[DFT (PBEsol)] tetragonal Zn-Al compound Zn3Al2 (I4/mmm): volume per atom = 15.1 Å³/atom
[MACE-MPA-0 (machine-learned potential)] orthorhombic GaAgSTe (I2_12_12_1): compression modulus = 42 GPa
[MACE-MPA-0 (machine-learned potential)] LiAgTe (F-43m): lowest Γ-point phonon frequency excluding acoustic modes (imaginary reported as negative) = 104.8 cm-1
[DFT (PBEsol)] rhombohedral Zn4MgS2Se3 (R3m): εs = 9.3